Computed values

## Fr2KYBr6 (Fm-3m, cubic), (1 1 0) face, 16.5 Å thick film
SG4 results
remark: doubtful: it includes the strain energy of another functional's geometry
E$_{surf}$: 0.09 J/m2

## UCu2As2 (P-3m1), (11-20) surface, 8.0 Å film
rVV10 results
remark: doubtful: it includes the strain energy of another functional's geometry
E$_{surf}$: 1.16 J/m2

## SrBe$_2$N$_2$ (I4/mcm, tetragonal), (100) surface, 5.6 Å thick
PET-OMat-S (machine-learned potential) results
E$_{surf}$: 1.85 J/m2

## Sr$_6$Zn$_5$Al (Cmmm, orthorhombic), (010) surface, 16.2 Å thick
r2SCAN+D3(BJ)-ATM results
E$_{surf}$: 0.66 J/m2

## Zr$_2$IrPtSi$_2$ (Pmn2$_1$, orthorhombic), (010) surface, 13.1 Å thick
HSE06 hybrid DFT results
remark: doubtful: it includes the strain energy of another functional's geometry
E$_{surf}$: 2.55 J/m2

## TiNb2Mo3 (Cmm2), (010) surface, 6.8 Å film
GGA-PBEsol results
E$_{surf}$: 2.73 J/m2

## Rh$_2$Zn$_4$GeSi (P$\bar{6}$m2, hexagonal), (11$\bar{2}$0) surface, 4.1 Å thick
GGA-PBEsol results
E$_{surf}$: 1.47 J/m2

## CrIr$_2$Pd (R$\bar{3}$m, rhombohedral), (11$\bar{2}$0) surface, 8.0 Å thick
HSE06 hybrid DFT results
remark: doubtful: it includes the strain energy of another functional's geometry
E$_{surf}$: 2.49 J/m2

## Zr$_4$PtZn (C2/m, monoclinic), (100) surface, 10.9 Å thick
PET-OMAD-S (machine-learned potential) results
E$_{surf}$: 1.99 J/m2

## La5NS4 (R-3m), (11-20) surface, 6.0 Å film
r2SCAN meta-GGA results
E$_{surf}$: 1.10 J/m2

## In$_2$B$_2$PAs$_3$ (Cm, monoclinic), (010) surface, 3.7 Å thick
HSE06 hybrid DFT results
remark: doubtful: it includes the strain energy of another functional's geometry
E$_{surf}$: 0.20 J/m2

## MgCd$_2$Te$_3$ (Cc, monoclinic), (010) surface, 6.9 Å thick
GGA-PBEsol results
E$_{surf}$: 0.34 J/m2

## NaNpCO5 (Pmn21), (100) surface, 12.2 Å film
MACE-MPA-0 (machine-learned potential) results
E$_{surf}$: 0.81 J/m2

## SrAgTeF (P4/nmm, tetragonal), (100) surface, 10.7 Å thick
DFT-LDA results
remark: doubtful: it includes the strain energy of another functional's geometry
E$_{surf}$: 0.74 J/m2

## ScNi2Sb (Fm-3m), (110) surface, 4.4 Å film
SevenNet-0 (machine-learned potential) results
E$_{surf}$: 0.67 J/m2

## TaCo$_2$Ni (I$\bar{4}$m2, tetragonal), (100) surface, 3.6 Å thick
SevenNet-0 (machine-learned potential) results
E$_{surf}$: 2.29 J/m2

## Sc$_4$Ag$_2$ZnGa (R$\bar{3}$m, rhombohedral), (11$\bar{2}$0) surface, 4.7 Å thick
DFT-LDA results
remark: doubtful: it includes the strain energy of another functional's geometry
E$_{surf}$: 1.44 J/m2

## HgPb$_2$Br$_4$ (C2/m, monoclinic), (001) surface, 21.7 Å thick
r2SCAN+rVV10 results
E$_{surf}$: 0.31 J/m2

## AgCu$_3$ (P4/nmm, tetragonal), (100) surface, 4.1 Å thick
SG4 results
remark: doubtful: it includes the strain energy of another functional's geometry
E$_{surf}$: 1.67 J/m2

## Sr$_4$Ag (I4/m, tetragonal), (001) surface, 8.1 Å thick
HSE06 hybrid DFT results
remark: doubtful: it includes the strain energy of another functional's geometry
E$_{surf}$: 0.43 J/m2

## VMo4Si3 (I4/mcm), (101) surface, 10.7 Å film
DFT-LDA results
remark: doubtful: it includes the strain energy of another functional's geometry
E$_{surf}$: 2.91 J/m2

## ordered Ta$_{0.5}$Nb$_{0.5}$W$_3$ (Imm2, orthorhombic), (100) surface, 7.9 Å thick
PET-MAD-S 1.6 (machine-learned potential) results
E$_{surf}$: 3.87 J/m2

## AgTlO2 (R-3m), (11-20) surface, 12.0 Å film
r2SCAN meta-GGA results
E$_{surf}$: 0.62 J/m2

## Ti$_3$Nb (Amm2, orthorhombic), (010) surface, 9.5 Å thick
GGA-PBEsol results
E$_{surf}$: 2.04 J/m2